Calculated properties

Crystal; Case; Method; Remark; Hf 4f7/2 chemical shift referenced to the substrate's own Hf 4f7/2 line [eV]
amorphous HfO2 with 6.7 OH groups/nm²; "surface Hf atom (bonded to 6 O, and to O of the adsorbate; 3.0 Å below the adsorbate-free surface's top heavy atom) beside intact adsorbed H2O, surface coverage 0.84 nm⁻²"; HSE06 ΔSCF on r²SCAN+rVV10 geometries; "its lab check passed, but had no case like this; one small patch, and a learned potential made the glass; less sure for a transition metal in a compound"; 0.40